First-principles data

Task: estimate the r²SCAN result for Sc2TeO6 (space group P321, trigonal).
Answer: shear modulus μ 73 GPa and Young's modulus 191 GPa

Task: estimate the r²SCAN result for MgZr4O9 (space group C2/m, monoclinic).
Answer: shear modulus μ 75 GPa and Young's modulus 197 GPa

Task: estimate the r²SCAN result for W3Al (space group Pm-3n, cubic).
Answer: shear modulus μ 155 GPa and Young's modulus 389 GPa

Q: What does r²SCAN give for HgCd2O3 (space group C2/m, monoclinic)?
A: The shear modulus μ is 20 GPa and the Young's modulus is 55 GPa.

Q: What does r²SCAN give for Y3ScO (space group Pm-3m)?
A: The shear modulus μ is 38 GPa and the Young's modulus is 95 GPa.

Task: estimate the r²SCAN result for HfTiRu2 (space group P4/mmm, tetragonal).
Answer: shear modulus μ 109 GPa and Young's modulus 280 GPa

Q: What does r²SCAN give for La3MgN (space group Pm-3m, cubic)?
A: The shear modulus μ is 35 GPa and the Young's modulus is 88 GPa.

Q: What does r2SCAN+rVV10 give for Zr2Ge2SbTe (space group P4mm)?
A: The shear modulus μ is 65 GPa and the Young's modulus is 161 GPa.

Task: estimate the r²SCAN result for InGa3O6 (space group P-1).
Answer: shear modulus μ 70 GPa and Young's modulus 184 GPa

Task: estimate the r²SCAN result for rocksalt TiC (space group Fm-3m, cubic).
Answer: shear modulus μ 193 GPa and Young's modulus 466 GPa
As measured, it has a shear modulus of 187 GPa (single-crystal shear modulus on the glide plane) and a Young's modulus of 430 GPa (rocksalt).

Task: estimate the r²SCAN result for Ba2Bi2O5 (space group P21/c, monoclinic).
Answer: shear modulus μ 25 GPa and Young's modulus 64 GPa

Q: What does r2SCAN+rVV10 give for Ca2PI (space group R-3m)?
A: The shear modulus μ is 25 GPa and the Young's modulus is 62 GPa.

Q: What does r²SCAN give for Hf2TiN2 (space group C2/m, monoclinic)?
A: The shear modulus μ is 133 GPa and the Young's modulus is 331 GPa.

Q: What does r²SCAN give for TiN?
A: The shear modulus μ is 202 GPa and the Young's modulus is 495 GPa.
In experiments on it, the shear modulus is 192 GPa (cubic) and the Young's modulus is 450 GPa (298 K).

Q: What does r²SCAN give for CaZrSb (space group P4/nmm, tetragonal)?
A: The shear modulus μ is 38 GPa and the Young's modulus is 96 GPa.

Task: estimate the r²SCAN result for Cu2Sb-type MnAlGe (space group P4/nmm, tetragonal).
Answer: shear modulus μ 72 GPa and Young's modulus 177 GPa